Calculated properties

According to DD-PBE0 on HSE06 geometries, a tantalum interstitial in silicon (charge 0, spin 1/2, about C3v symmetry, nucleus: Si with 4 Si at 2.36 Å, 5.93 Å from the atom with the most spin, mean of 3 alike) (remark: sensitive to the k-mesh) has a spin density integrated over the atom's Voronoi cell of 0.006 electrons. According to hybrid DFT (HSE06), a vacancy on the nitrogen sublattice in orthorhombic disilicon dinitride oxide [Cmc2$_{1}$, orthorhombic] (charge -2, spin 1/2, about C1 symmetry, nucleus: Si with 1 O at 1.68 Å, 2 N at 1.78 to 1.82 Å and 1 Si at 2.36 Å, 2.36 Å from the atom with the most spin) has a spin density integrated over the atom's Voronoi cell of 0.138 electrons, a s-orbital spin population in the atom's PAW sphere of 0.004 electrons, a local p-channel spin population (PAW-sphere projection) of 0.016 electrons and a N$_{d}$↑ − N$_{d}$↓ in the atom's PAW sphere of 0.014 electrons. At the hybrid DFT (HSE06) level, a defect pair of a boron-on-silicon substitution and a magnesium-on-silicon substitution in alpha-quartz silica (charge 0, spin 1/2, about C1 symmetry, nucleus: Si with 4 O at 1.56 to 1.64 Å, 4.0 Å from the atom with the most spin) shows a spin density integrated over the atom's Voronoi cell of 0.000 electrons. According to r2SCAN on HSE06 geometries, a defect pair of a fluorine-on-oxygen substitution and a vacancy on the zinc sublattice in zinc oxide (charge +1, spin 1, about Cs symmetry, nucleus: F with 3 Zn at 2.05 to 2.06 Å, part of the defect, 3.61 Å from the atom with the most spin) has a spin density integrated over the atom's Voronoi cell of 0.001 electrons. According to r2SCAN on HSE06 geometries, a defect pair of a carbon-on-silicon antisite and a vacancy on the silicon sublattice in 4H-silicon carbide [P6$_{3}$mc, hexagonal] (4H polytype, charge -3, spin 1/2, on the hexagonal site of Si and the quasi-cubic site of Si, about Cs symmetry, nucleus: C with 4 C at 1.57 to 1.69 Å, part of the defect, 1.57 Å from the atom with the most spin) has a spin density integrated over the atom's Voronoi cell of -0.017 electrons. According to hybrid DFT (HSE06), a vacancy of Zr in ZrSiO4 [I41/amd] (charge -3, spin 1/2, about Cs symmetry, nucleus: Si with 4 O at 1.58 to 1.66 Å, 3.24 Å from the atom with the most spin) (remark: this charge is never the stable one; the state is in doubt) has a spin density integrated over the atom's Voronoi cell of 0.000 electrons. At the PBEsol on HSE06 geometries level, a vacancy of Ga in zinc-blende GaP [F-43m] (charge 0, spin 3/2, about Td symmetry, nucleus: Ga with 4 P at 2.36 Å, 7.16 Å from the atom with the most spin, mean of 4 alike) shows a spin density integrated over the atom's Voronoi cell of 0.000 electrons. At the PBEsol on HSE06 geometries level, a titanium-on-silicon substitution in β-silicon nitride [P6$_{3}$/m, hexagonal] (charge -1, spin 1/2, about Cs symmetry, nucleus: Si with 4 N at 1.67 to 1.74 Å, 3.13 Å from the atom with the most spin) shows a spin density integrated over the atom's Voronoi cell of 0.004 electrons. According to PBEsol on HSE06 geometries, a vacancy on the germanium sublattice in zinc-blende Si$_{0.5}$Ge$_{0.5}$ (an ordered alloy, charge -2, spin 1, about D2d symmetry, nucleus: Ge with 4 Si at 2.40 to 2.42 Å, 6.37 Å from the atom with the most spin, mean of 4 alike) (remark: a lower, rearranged state exists; the state is in doubt) has a spin density integrated over the atom's Voronoi cell of 0.015 electrons. At the r2SCAN on HSE06 geometries level, a copper-on-hafnium substitution in monoclinic ordered Hf$_{0.5}$Zr$_{0.5}$O$_{2}$ [Pc, monoclinic] (polar orthorhombic phase, Hf and Zr in alternate (001) planes, charge 0, spin 3/2, about C1 symmetry, nucleus: Zr with 7 O at 2.03 to 2.29 Å, 3.62 Å from the atom with the most spin) (remark: a lower, rearranged state exists) shows a spin density integrated over the atom's Voronoi cell of 0.005 electrons. At the PBEsol on HSE06 geometries level, a vacancy on the oxygen sublattice in orthorhombic hafnium oxide [Pca2$_{1}$, orthorhombic] (charge +1, spin 1/2, on the O site with 3 Hf at a mean 2.10 Å, about C1 symmetry, nucleus: Hf with 6 O at 2.03 to 2.18 Å, 3.9 Å from the atom with the most spin) (remark: the electron may be partly the host's own) shows a spin density integrated over the atom's Voronoi cell of 0.180 electrons. At the r2SCAN on HSE06 geometries level, a magnesium-on-tin substitution in rutile tin dioxide (charge 0, spin 1, about C2v symmetry, nucleus: Sn with 6 O at 2.01 to 2.08 Å, 4.68 Å from the atom with the most spin, mean of 2 alike) shows a spin density integrated over the atom's Voronoi cell of -0.001 electrons.